DFT results

Task: estimate the rVV10 result for monoclinic C6H4S4 (space group P21/c, #14) (remark: without LO-TO splitting).
Answer: highest zone-center phonon frequency 3140 cm⁻¹

Task: estimate the MACE-MPA-0+D3(BJ) (machine-learned potential) result for orthorhombic AgHgS (space group Ima2, #46).
Answer: lowest optical phonon at the zone centre (negative if imaginary) -37.97 cm⁻¹

Q: What does PET-MAD-S 1.6 (machine-learned potential) give for tetragonal Hg2Be3S4Se (space group I-4m2, #119)?
A: The elastic constant C44 is 44.08 GPa, the Poisson's ratio (Hill average) is 0.291, the longitudinal speed of sound in a polycrystal is 4.739 km/s, the transverse speed of sound in a polycrystal is 2.570 km/s and the elastic Debye temperature is 319.8 K.

Task: estimate the LDA result for triclinic C8H7BrO2 (space group P-1, #2) (at a pressure of 4 GPa).
Answer: calculated band gap 1.93 eV

Q: What does HSE06 give for Sc2Zr6SO (space group Fm-3m) (remark: doubtful: it includes the strain energy of another functional's geometry)?
A: The formation energy is -0.97 eV per atom.

Task: estimate the HSE06 result for Ta3NbW2Ag2 (space group Pmm2).
Answer: density of states within about 0.2 eV of the Fermi level 0.685 states/eV per atom

Q: What does r2SCAN+rVV10 give for trigonal HfRuBr6 (space group P-31m, #162)?
A: The formation energy is -1.35 eV per atom.

In the lab, unstrained V3B2 (D5a, tetragonal, P4/mbm) shows a = 5.745, c = 3.032 Å. In the lab, unstrained V3B2 (P4/mbm) shows a density of 5.83 g/cm³ (X-ray).
Q: What does r2SCAN give for tetragonal V3B2 (space group P4/mbm, #127) (biaxial ε_∥ = -0.8%, (001) plane)?
A: The lattice constant a is 5.660 Å, the lattice constant c is 3.024 Å, the density is 5.979 g/cm³, the mean distance to the nearest neighbour is 2.072 Å, the shortest distance from B to its first shell of neighbours is 1.775 Å and the longest distance from B to its first shell of neighbours is 1.775 Å.

Task: estimate the BEEF-vdW result for Ti4GaC3 (space group P63/mmc) (+2% biaxial strain in the (0001) plane).
Answer: density of states within about 0.4 eV of the Fermi level 0.274 states/eV per atom

Task: estimate the sX-LDA result for orthorhombic RhSbS (space group Pmn21, #31).
Answer: calculated smallest direct gap 1.299 eV

Task: estimate the r2SCAN result for orthorhombic MgCu2GeTe4 (space group Pmm2, #25).
Answer: density of states within about 0.4 eV of the Fermi level 0.209 states/eV per atom and energy relative to the I-42m order 23.95 meV/atom

Task: estimate the r2SCAN+rVV10+SOC result for monoclinic C2H4O2SSe (space group Pc, #7) (at a pressure of 4.5 GPa).
Answer: hole mass (harmonic mean over directions) 1.180 m_e